compound, space group, system, theory, remark, isotropic surface stress f (tensile positive) [N/m]
Ca2LaCu6, P6/mmm, "(0001) surface, terminated by a half layer of Ca2La, with 6 Cu beneath", r2SCAN meta-GGA, -, 0.5
L21 Ni2HfGa, -, "(111) surface, terminated by a half layer of Ga, with Ni beneath", r2SCAN meta-GGA, -, 1.5
Tl2Hg3S4, C2/c, "(100) surface, TlS-terminated, with S beneath", r²SCAN+rVV10, -, 0.3
Sc2NiSi2, C2/m, "(010) surface, Sc2NiSi2-terminated, with Sc2NiSi2 beneath", r2SCAN meta-GGA, -, 1.3
CuWO4, P-1, "(110) surface, O-terminated, with WO beneath", r2SCAN meta-GGA, -, -0.7
Sr2ZrTe4, Pbam, "(011) surface, Te-terminated, with Sr beneath", r²SCAN+rVV10, -, 0.2
ZrCr2, I41/amd, "(110) surface, ending in half a plane of Cr over Zr", r2SCAN meta-GGA, -, 1.0
Mg2VN3, C2/c, "(111) surface, N-terminated, with Mg2VN2 beneath", r2SCAN meta-GGA, -, 2.1
Zn2OS, I-42d, "(110) surface, ending in Zn over OS", r2SCAN meta-GGA, -, 0.0
Ti2CN, R-3m, "(10-14) surface, Ti2CN-terminated, with Ti2CN beneath", r2SCAN meta-GGA, -, 3.7
Ir3Si2, P-3m1, "(0001) surface, Ir-terminated, with Si beneath", r2SCAN meta-GGA, -, -2.4
TaCoSi, Pnma, "(001) surface, ending in Co over Si", r2SCAN meta-GGA, -, 3.0
Ce3B2N4, Immm, "(011) surface, terminated by a half layer of Ce, with N beneath", r2SCAN meta-GGA, -, 0.2
CoSn2, I4/mcm, "(110) surface, terminated by a half layer of Sn, with Sn beneath", r2SCAN meta-GGA, -, 1.5
BaLaAgSe3, Cmcm, "(130) surface, Ag-terminated, with BaSe beneath", r²SCAN+rVV10, -, 0.6
stannite-type Cu2ZnGeSe4, -, "(001) surface, terminated by a half layer of Cu, with 2 Se beneath", r2SCAN meta-GGA, -, 0.1
Zr6ON2, Pnnm, "(001) surface, ending in half a plane of Zr2O over Zr2N", r2SCAN meta-GGA, -, 1.2
SrCdGe, Pnma, "(100) surface, Sr-terminated, with Cd beneath", r2SCAN meta-GGA, -, 0.8
YCu2Ge2, I4/mmm, "(103) surface, Cu-terminated, with Ge beneath", r2SCAN meta-GGA, -, 0.5
SrMgZnGe2, I-4m2, "(001) surface, terminated by a half layer of Sr, with Ge beneath", r2SCAN meta-GGA, -, 1.8
Yb2Cr2C3, C2/m, "(100) surface, terminated by a half layer of C, with Yb beneath", r2SCAN meta-GGA, -, 1.8
Sr2N, R-3m, "(10-110) surface, ending in Sr over N", r²SCAN+rVV10, -, 0.5
NiPd2, I4/mmm, "(001) surface, Pd-terminated, with Ni beneath", r2SCAN meta-GGA, -, 2.3
Zr4CO, P2/m, "(100) surface, terminated by 2 Zr, with CO beneath", r2SCAN meta-GGA, -, 1.0
Ba(BF4)3, P6_3/m, "(11-20) surface, F-terminated, with 2 F, a half layer of B, F, 2 F, BF2 and BF beneath", r2SCAN meta-GGA, "The work function lies outside the usual range, so it may be wrong", 0.2
SmMo6S8, R-3, "(11-20) surface, ending in half a plane of S over half a plane of S and Mo", r2SCAN meta-GGA, -, 1.1
NaY3SiS7, P6_3, "(10-10) surface, terminated by a half layer of Na, with S beneath", r2SCAN meta-GGA, -, 0.4
VO2, Pbca, "(010) surface, O-terminated, with V beneath", r2SCAN meta-GGA, -, -3.1
Ta6Mo5Mn, Immm, "(101) surface, ending in half a plane of MoMn over 2 Ta", r2SCAN meta-GGA, -, 2.7
BaSb3, C2/m, "(110) surface, Sb-terminated, with Ba beneath", r²SCAN+rVV10, -, 0.1
CdInPSe, R3m, "(11-20) surface, ending in CdInPSe over CdInPSe", r²SCAN+rVV10, -, 0.5
Ca4YIn5, P4/mmm, "(110) surface, ending in Ca4YIn5 over Ca4YIn5", r2SCAN meta-GGA, -, 0.8